Simulation summary

## rhombohedral O2PbV in R-3m, -2% [11-20] uniaxial strain
HSE06 hybrid DFT results
magnetic moment per atom: 0.48 μB/atom

## cubic ErMg3 in Fm-3m
PBEsol+SOC results
magnetic moment per atom: 0.58 μB/atom

## Rb2V2Br5Cl in Amm2
PBEsol+SOC results
remark: not the ground state
magnetic moment per atom: 0.60 μB/atom

## tetragonal AuCoGaTi in I-4m2, pressurized to 4 GPa
LAK results
magnetic moment per atom: 0.28 μB/atom

## tetragonal CoSi2WZr in I-4m2, +3% biaxial strain parallel to (110)
BEEF-vdW results
magnetic moment per atom: 0.31 μB/atom

## tetragonal CdFePt2 in P4/mmm
optB88-vdW results
magnetic moment per atom: 0.88 μB/atom

## Fe3N2 in I4/mmm, +1.5% uniaxial strain along [100]
HSE06 hybrid DFT results
remark: not the ground state
magnetic moment per atom: 0.00 μB/atom

## V4Se3S5 in Cm
rVV10 results
magnetic moment per atom: 0.22 μB/atom

## tetragonal AuNi5 in P4/mmm
DFT-LDA results
magnetic moment per atom: 0.46 μB/atom

## tetragonal MnS (manganese monosulfide) in I-4m2
AM05 results
magnetic moment per atom: 0.00 μB/atom

## tetragonal Al2Co3V in P4/mmm
GGA-PBEsol results
magnetic moment per atom: 0.35 μB/atom

## cubic CrIr3 in Pm-3m, +1.5% biaxial strain parallel to (110)
GGA-PBEsol results
magnetic moment per atom: 0.30 μB/atom

## tetragonal FeNNi2Zn in P4/mmm
LAK results
magnetic moment per atom: 0.56 μB/atom

## Fe2Bi2O7 in C2/m
GGA-PBEsol results
magnetic moment per atom: 0.55 μB/atom

## tetragonal BrSTb in P4/nmm
WC results
magnetic moment per atom: 2.00 μB/atom

## trigonal Ce2O2Se (cerium oxyselenide) in P-3m1
PBEsol+SOC results
magnetic moment per atom: 0.38 μB/atom

## monoclinic CuI6Sr2 in C2/m
GGA-PBEsol results
magnetic moment per atom: 0.10 μB/atom

## Co3NiMn4 in Im-3m
mBEEF results
magnetic moment per atom: 2.20 μB/atom

## trigonal MoNbSeTe3 in P3m1, under biaxial strain of +3% in the (0001) plane, other dimensions fixed
rVV10 results
remark: doubtful: two programs disagree under rVV10
magnetic moment per atom: 0.11 μB/atom

## cubic Co2InTi in Fm-3m, using the HfCo2In cell parameters
r2SCAN meta-GGA results
remark: doubtful
magnetic moment per atom: 0.36 μB/atom

## orthorhombic F6NO2Pt in Cmmm, pressurized to 2 GPa
r2SCAN+D3(BJ) results
magnetic moment per atom: 0.10 μB/atom

## inverse Heusler Mn2RuSn, under biaxial strain of -1.5% in the (111) plane, other dimensions fixed
DFT-LDA results
magnetic moment per atom: 1.49 μB/atom

## monoclinic CdI4V in C2/m
optB88-vdW results
magnetic moment per atom: 0.50 μB/atom

## rhombohedral Br6Na2Ru in R-3
r2SCAN+rVV10 results
magnetic moment per atom: 0.22 μB/atom